Simulation summary

RPBE//rev-vdW-DF2 gives the reaction Rh(C2H4)2Cp(g) + Al(N(CH3)2)3(g) → RhAl(s) + CpH(g) + 2 CH3NCH2(g) + 2 C2H4(g) + HCN(g) + H2(g) + CH4(g) (remark: this method missed its lab check, putting depositions too far uphill) an electronic reaction energy ΔE_r of 1.25 eV, a Δ_rG at 200 °C, p_i = 1 bar for every gas of -3.73 eV, a Δ_rG at 300 °C, p_i = 1 bar for every gas of -4.63 eV and a Δ_rG at 400 °C, p_i = 1 bar for every gas of -5.53 eV.

optB88-vdW//rev-vdW-DF2 predicts that the reaction Ru(tmm)(CO)3(g) + 11/2 O2(g) → Ru(s) + 4 CO2(g) + 3 CO(g) + 3 H2O(g) (tmm: trimethylenemethane) (remark: this method missed its lab check, putting depositions too far uphill) has an electronic reaction energy ΔE_r of -20.79 eV, a Δ_rG at 200 °C, p_i = 1 bar for every gas of -23.08 eV, a Δ_rG at 300 °C, p_i = 1 bar for every gas of -23.56 eV and a Δ_rG at 400 °C, p_i = 1 bar for every gas of -24.03 eV.

optB88-vdW//rev-vdW-DF2 predicts that the reaction RuSi(s) + RuCl4(g) → 2 Ru(s) + SiCl4(g) (remark: this method missed its lab check, putting depositions too far uphill) has an electronic reaction energy ΔE_r of -3.74 eV, a Δ_rG at 200 °C, p_i = 1 bar for every gas of -3.56 eV, a Δ_rG at 300 °C, p_i = 1 bar for every gas of -3.53 eV and a Δ_rG at 400 °C, p_i = 1 bar for every gas of -3.49 eV.

rev-vdW-DF2 gives the rhodium growth reaction RhF6(gas) + 3/4 Si2H6(gas) → Rh(solid) + 3/2 SiF4(gas) + 9/4 H2(gas) (remark: this method missed its lab check, putting depositions too far uphill) an electronic reaction energy ΔE_r of -15.10 eV, a Δ_rG at 200 °C, p_i = 1 bar for every gas of -16.14 eV, a Δ_rG at 300 °C, p_i = 1 bar for every gas of -16.34 eV and a Δ_rG at 400 °C, p_i = 1 bar for every gas of -16.54 eV.

r²SCAN+rVV10//rev-vdW-DF2 gives the reaction 3 RhF6(g) + 17/2 SiH3N(CH3)2(g) → Rh3Si4(s) + 9/2 SiF4(g) + 17/2 HN(CH3)2(g) + 17/2 H2(g) (remark: this method missed its lab check, putting depositions too far uphill) an electronic reaction energy ΔE_r of -50.51 eV, a Δ_rG at 200 °C, p_i = 1 bar for every gas of -55.38 eV, a Δ_rG at 300 °C, p_i = 1 bar for every gas of -56.44 eV and a Δ_rG at 400 °C, p_i = 1 bar for every gas of -57.50 eV.

rev-vdW-DF2 predicts that the reaction Co(acac)3(g) + 2 SiH4(g) → CoSi2(s) + 6 C2H4(g) + 3 CO2(g) + 5/2 H2(g) (acac: acetylacetonate) (remark: this method missed its lab check, putting depositions too far uphill) has an electronic reaction energy ΔE_r of 2.32 eV, a Δ_rG at 200 °C, p_i = 1 bar for every gas of -4.11 eV, a Δ_rG at 300 °C, p_i = 1 bar for every gas of -5.35 eV and a Δ_rG at 400 °C, p_i = 1 bar for every gas of -6.59 eV.

optB88-vdW//rev-vdW-DF2 gives the reaction MoI4(g) + 3/2 Si2H6(g) → MoSi2(s) + SiI4(g) + 9/2 H2(g) (remark: this method missed its lab check, putting depositions too far uphill) an electronic reaction energy ΔE_r of -3.04 eV, a Δ_rG at 200 °C, p_i = 1 bar for every gas of -4.34 eV, a Δ_rG at 300 °C, p_i = 1 bar for every gas of -4.58 eV and a Δ_rG at 400 °C, p_i = 1 bar for every gas of -4.82 eV.

r²SCAN+rVV10//rev-vdW-DF2 predicts that the reaction Ti(N(CH3)2)3Cp(g) + 2 [Al(N(CH3)2)3]2(g) → Al3Ti(s) + AlCp(g) + 15 CH3NCH2(g) + 15/2 H2(g) (remark: this method missed its lab check, putting depositions too far uphill) has an electronic reaction energy ΔE_r of 29.01 eV, a Δ_rG at 200 °C, p_i = 1 bar for every gas of 11.01 eV, a Δ_rG at 300 °C, p_i = 1 bar for every gas of 7.86 eV and a Δ_rG at 400 °C, p_i = 1 bar for every gas of 4.69 eV.

RPBE//rev-vdW-DF2 predicts that the reaction Ni(tmeda)Cl2(g) + 3 SiH2Cl2(g) → NiSi2(s) + tmeda(g) + SiCl2(g) + 6 HCl(g) (tmeda: tetramethylethylenediamine) (remark: this method missed its lab check, putting depositions too far uphill) has an electronic reaction energy ΔE_r of 3.55 eV, a Δ_rG at 200 °C, p_i = 1 bar for every gas of 0.66 eV, a Δ_rG at 300 °C, p_i = 1 bar for every gas of 0.11 eV and a Δ_rG at 400 °C, p_i = 1 bar for every gas of -0.45 eV.

rev-vdW-DF2 predicts that deposition of solid Mo from gaseous Mo(C6H6)2 and HCHO by Mo(C6H6)2 + 6 HCHO → Mo + 6 C2H2 + 6 CO + 6 H2, with all other species gaseous (remark: this method missed its lab check, putting depositions too far uphill) has an electronic reaction energy ΔE_r of 15.29 eV, a Δ_rG at 200 °C, p_i = 1 bar for every gas of 5.89 eV, a Δ_rG at 300 °C, p_i = 1 bar for every gas of 4.25 eV and a Δ_rG at 400 °C, p_i = 1 bar for every gas of 2.59 eV.

r²SCAN+rVV10//rev-vdW-DF2 predicts that the reaction TiCl4(g) + 9/2 SiH3Cl(g) → TiSi(s) + 3/2 SiHCl3(g) + 2 SiCl2(g) + 6 H2(g) (remark: this method missed its lab check, putting depositions too far uphill) has an electronic reaction energy ΔE_r of 3.14 eV, a Δ_rG at 200 °C, p_i = 1 bar for every gas of 0.76 eV, a Δ_rG at 300 °C, p_i = 1 bar for every gas of 0.33 eV and a Δ_rG at 400 °C, p_i = 1 bar for every gas of -0.12 eV.

RPBE//rev-vdW-DF2 gives the reaction Ni(CH2CHCH2)2(g) → Ni(s) + 3 C2H2(g) + 2 H2(g) (remark: this method missed its lab check, putting depositions too far uphill) an electronic reaction energy ΔE_r of 5.85 eV, a Δ_rG at 200 °C, p_i = 1 bar for every gas of 2.51 eV, a Δ_rG at 300 °C, p_i = 1 bar for every gas of 1.94 eV and a Δ_rG at 400 °C, p_i = 1 bar for every gas of 1.36 eV.